With r2SCAN, we obtain for the V_As⁰ defect (8-fold site) in CdCa₂As₂ in Cmc2₁ (calculated in a cell of 30 atoms) a total magnetic moment per cell of 1 μ_B and a maximum site-projected spin moment of 0.099 μ_B.